Computed values

pilsenite (Bi4Te3)
functional: r2SCAN+rVV10
vib. free energy (50 K): 12 meV/atom
vib. free energy (100 K): 2 meV/atom
vib. free energy (200 K): -33 meV/atom
vib. free energy (298 K): -81 meV/atom
vib. free energy (600 K): -273 meV/atom
vib. free energy (1000 K): -587 meV/atom

Ga2GeN4Zn in I-42m
functional: r²SCAN
cv at 298 K: 0.420 J g⁻¹ K⁻¹

CrO6P2 in C2/c
functional: r2SCAN+U
remark: without LO-TO splitting
highest Γ-point phonon frequency: 1262 cm^-1

MgTlY in P-62m
functional: r2SCAN + SOC
remark: The undoped crystal's own electrons and holes change the coefficient by 10 μV/K or more up to 10²⁰ per cm³ at 300 K, up to 10²⁰ at 600 K and up to 10²¹ at 900 K, and the second set's often at heavier doping and lower temperature too. Those values, of which some even have their sign reversed, hang on the overlap, and on giving electrons and holes the same relaxation time. r2SCAN can close a real gap. HSE06 gives these bands no gap
intrinsic carrier density at 300 K: 1.7e+20 per cm³
intrinsic carrier density at 600 K: 2.3e+20 per cm³
intrinsic carrier density at 900 K: 3.4e+20 per cm³